We ran rev-vdW-DF2 on atomic H adsorbed on Ir(211) precovered with 2.2 (Cp) per nm² (1.82 nm² cell) and found that its closest H(ads)–Ir(surf) contact is 1.61 Å.